Calculated properties

When monoclinic SnSiO₄ (C2) (under 12 GPa) is calculated with PBE+D3, the theoretical band gap is 1.96 eV.

We ran HSE06@PBE on CdZnW2O8 (P2) (+3% uniaxial strain along [010]) and found that its theoretical band gap is 4.64 eV.

When monoclinic Pd₂Ni₂GeSi₃ (Pm) (under biaxial strain of -1.2% in the (010) plane) is calculated with MACE-MPA-0 (machine-learned potential), the energy relative to the unstrained cell is 1.824 meV/atom and the mean in-plane stress, positive in tension is -1.719 GPa.

We ran optB88-vdW on Ti4CN (I-4m2) (+1% biaxial strain in the (001) plane) and found that its density of states within about 0.2 eV of the Fermi level is 0.562 states/eV per atom.